{"formula": "InP", "case": "complex of P on the In site and P on the In site", "xc": "DFT (r2SCAN)", "remark": "at or just beyond a band edge in HSE06", "E(+3/+2) - E_VBM [eV]": -0.22}
{"formula": "Cl7Nb3Se5(100) slab", "sg": "P2_1/m", "case": "2 Cl termination above Se, Nb and Se2Cl", "xc": "r²SCAN+rVV10", "γ_surf [J/m²]": 0.17}
{"formula": "O12SeY6", "sg": "R-3", "case": "Mg-for-Y substitution, Δμ from equilibrium with the host's decomposition products", "xc": "r²SCAN with HSE06 band edges", "remark": "further charges may be stable", "formation energy (charge +1, Fermi level at VBM) [eV]": 0.64, "formation energy (charge 0, Fermi level at VBM) [eV]": 1.80, "formation energy (charge -1, Fermi level at VBM) [eV]": 2.96}
{"formula": "AgAl3As2Te2", "sg": "P-4m2", "case": "Ni-for-Al substitution, Wyckoff 1d, x = 0, y = 0, z = 0.5", "xc": "r²SCAN+rVV10 with HSE06 band edges", "remark": "further charges may be stable", "E(-1/-2) - E_VBM [eV]": 1.15, "E_CBM - E(-1/-2) [eV]": 0.38}
{"formula": "Bi2SSe2", "sg": "Pnma", "case": "Er-for-Bi substitution, Wyckoff position 4c at (0.01, 0.25, 0.17), growth conditions giving the defect its lowest formation energy", "xc": "r²SCAN+rVV10 with HSE06 band edges", "remark": "further charges may be stable", "formation energy (charge +2, Fermi level at VBM) [eV]": -0.16, "formation energy (charge 0, Fermi level at VBM) [eV]": 0.46, "formation energy (charge -2, Fermi level at VBM) [eV]": 3.59}
{"formula": "Cu2O", "case": "C migration by the interstitial mechanism, cuprite, charge 0", "xc": "hybrid DFT (HSE06)", "remark": "In r2SCAN the search met a form with two or more host atoms on other elements' sites, 1.3 eV under the path's top; In earlier runs, with structures that HSE06 relaxed itself, its barrier was 2.17 eV, so r2SCAN's may not suit this or the later methods; this method missed its lab check", "3D migration barrier [eV]": 2.05}
{"formula": "LaMnOSb(101) slab", "sg": "P4/nmm", "case": "Sb termination above MnO", "xc": "DFT (r2SCAN)", "magnetization integrated within the sphere around each topmost Mn atom [μ_B]": 4.14}
{"formula": "Lu2O5Zr", "sg": "Cmcm", "case": "Nb-for-Zr substitution", "xc": "r²SCAN with HSE06 band edges", "remark": "further charges may be stable", "unpaired electron number in the q = +1 state": 0.00, "unpaired electron number in the q = 0 state": 1, "unpaired electron number in the q = -1 state": 2}
{"formula": "O9Ta2Te2", "sg": "P2_1/c", "case": "Ti-for-Ta substitution, crystallographic site 4e, x/a = 0.37, y/b = 0.0, z/c = 0.6", "xc": "r²SCAN with HSE06 band edges", "remark": "further charges may be stable", "zero-phonon transition energy for electron capture by the q = 0 defect [eV]": 3.63, "Franck–Condon shift for electron capture at charge 0 [eV]": 1.32, "⟨ħω⟩ (e⁻ capture, initial q = 0) [meV]": 60, "classical CC-diagram barrier to nonradiative electron trapping by a defect of charge 0 [eV]": 1.01, "vertical emission energy for radiative electron capture by the 0 state [eV]": 2.31, "free-to-bound emission linewidth at 300 K (electron capture in charge state 0) [eV]": 0.73}
{"formula": "Li2Pt(IO3)6", "sg": "P3", "case": "N on O's site, site 3d at 0.53 0.39 0.32, in equilibrium with the phases into which the crystal would decompose", "xc": "r²SCAN with HSE06 band edges", "defect formation energy at mid-gap [eV]": 4.42}
{"formula": "F6MnSn(01-12) slab", "sg": "R-3", "case": "F termination above 2 F, from the bulk band edges", "xc": "hybrid DFT (HSE06)", "electron affinity (EA) [eV]": 4.82}
{"formula": "AcCl3(10-10) slab", "sg": "P6_3/m", "case": "Cl termination above Cl and Ac, from the bulk band edges", "xc": "hybrid DFT (HSE06)", "electron affinity (EA) [eV]": 2.33}
{"formula": "2H-WSe2", "sg": "P63/mmc", "case": "interstitial Fe", "xc": "r²SCAN+rVV10 with HSE06 band edges", "E(+1/0) - E_VBM [eV]": 1.00, "E_CBM - E(+1/0) [eV]": 0.50, "E(0/-1) - E_VBM [eV]": 1.35, "E_CBM - E(0/-1) [eV]": 0.15}
{"formula": "Ru2Si2Th", "sg": "I4/mmm", "case": "Mo at infinite dilution", "xc": "DFT (r2SCAN)", "remark": "it replaces Ru; with a chemical potential of -1.35 eV for the replaced atom", "solution energy referenced to the solute's elemental chemical potential [eV]": 0.43}
{"formula": "Cu3Sn", "sg": "P6_3/mmc", "case": "Mn at infinite dilution", "xc": "DFT (r2SCAN)", "remark": "it replaces Cu", "solution enthalpy at the solid solubility limit [eV]": 0.28, "misfit volume ΔV [Å³ per solute atom]": 3.6, "solute magnetic moment [μ_B]": 3.8}
{"formula": "Sc5Hf3N8", "sg": "R-3m", "case": "neutral N vacancy, site 6c at 0 0 0.25, N-rich", "xc": "DFT (r2SCAN)", "formation energy before relaxation [eV]": 4.76, "net magnetic moment change Δμ [μ_B]": 0.0}